Task: estimate the PBE+U result for Gd2Rh9B4C2 [P6/mmm].
Answer: net magnetic moment μ 0.82 Bohr magnetons per atom

Q: What does r²SCAN give for SrSc2TiO6 [R32]?
A: The theoretical density is 4.208 g/cc, the average nearest-neighbor distance is 1.968 Å, the cell length a is 5.568 Å, the c lattice constant is 14.17 Å and the mean bond length between the Sr site and its 3 nearest neighbours is 2.360 Å.

Task: estimate the GGA-PBE result for AuB3O6 [C2].
Answer: mean bond length between the Au site and its 6 nearest neighbours 2.210 Å

Q: What does GGA-PBE give for K2Ca2AsP [P4mm]?
A: The bulk modulus B is 23 GPa.

Task: estimate the GGA-PBE result for Li2AgF3 [C2/m].
Answer: ΔHf -2.22 eV per atom

Task: estimate the EAM (force field) result for body-centered cubic Ta (+1.5% biaxial strain in the (001) plane, other dimensions held).
Answer: energy relative to the unstrained structure 10.34 meV atom⁻¹ and avg. in-plane stress (+ = tension) 5.922 GPa

Task: estimate the GW (G₀W₀@PBE) result for MgCd2ZnS4 [P3m1].
Answer: calculated band gap 2.65 eV

Task: estimate the PBE+D3(BJ) result for AlB7As8 [Fmm2] (remark: doubtful: the gap is so narrow that the bands may be inverted).
Answer: me* 0.27 m0